formula; symmetry; system; theory; remark; net spin on the atom (in its Voronoi cell) [electrons]
zinc-blende Si₀.₅Ge₀.₅; F-43m, cubic; Si vacancy (VSi), an ordered alloy, charge -1, spin 3/2, about Td symmetry, nucleus: Si with 4 Ge at 2.40 to 2.42 Å, 2.42 Å from the atom with the most spin, mean of 12 alike; PBEsol on HSE06 geometries; -; 0.054
monoclinic ZrO2; P21/c; Cl on O's site next to a vacancy of O, charge -2, spin 1/2, on the O site with 4 Zr at a mean 2.21 Å and the O site with 3 Zr at a mean 2.09 Å, about C1 symmetry, nucleus: Zr with 6 O at 2.06 to 2.26 Å, 3.47 Å from the atom with the most spin; r²SCAN on HSE06 geometries; -; 0.111
silicon-I; -; Ga–B defect pair (GaSi–BSi), charge -1, spin 1/2, about C3v symmetry, nucleus: Si with 3 Si at 2.34 to 2.37 Å and 1 Ga at 2.43 Å, 3.96 Å from the atom with the most spin, mean of 3 alike; DD-PBE0 on HSE06 geometries; probably depends on the cell's size; 0.018
4H-silicon carbide; -; vacancy–Ti defect pair (VSi–TiSi), 4H polytype, charge -2, spin 1, on the hexagonal site of Si and the quasi-cubic site of Si, about Cs symmetry, nucleus: Ti with 4 C at 1.85 to 2.10 Å, part of the defect, 4.4 Å from the atom with the most spin; r²SCAN on HSE06 geometries; -; -0.005
ordered Hf₀.₅Zr₀.₅O₂; Pc, monoclinic; Ge replacing Hf (GeHf), polar orthorhombic phase, Hf and Zr in alternate (001) planes, charge -1, spin 1/2, about C1 symmetry, nucleus: Ge with 3 O at 1.85 to 1.93 Å, part of the defect and with the most spin; PBEsol on HSE06 geometries; this charge is never the stable one; 0.415
beta-silicon nitride; -; P replacing Si (PSi), charge -2, spin 1/2, about C1 symmetry, nucleus: P with 2 N at 1.73 to 1.76 Å, part of the defect and with the most spin; r²SCAN on HSE06 geometries; this charge is never the stable one; 0.562
α-quartz silica; -; F–P defect pair (Fᵢ–P_Si), charge +1, spin 1/2, about C1 symmetry, nucleus: Si with 4 O at 1.62 to 1.88 Å and 1 F at 1.64 Å, 1.88 Å from the atom with the most spin; DD-PBE0 on HSE06 geometries; HSE06, which gave the structure, may spread the hole too far; -0.011
baddeleyite-type hafnia; -; La replacing Hf (LaHf), charge 0, spin 1/2, about C1 symmetry, nucleus: Hf with 7 O at 2.00 to 2.30 Å, 2.1 Å from the atom with the most spin; DD-PBE0 on HSE06 geometries; -; -0.012
hexagonal lanthana; -; oxygen–lanthanum divacancy (VO–VLa), charge -2, spin 1/2, on the O site with 4 La at a mean 2.39 Å, about Cs symmetry, nucleus: La with 7 O at 2.35 to 2.71 Å, 3.95 Å from the atom with the most spin, mean of 2 alike; PBEsol on HSE06 geometries; -; 0.002
sinoite (disilicon dinitride oxide); -; vacancy–C defect pair (VN–CN), charge -1, spin 1/2, about C1 symmetry, nucleus: Si with 1 O at 1.64 Å and 2 N at 1.72 to 1.75 Å, with the most spin; r²SCAN on HSE06 geometries; -; 0.419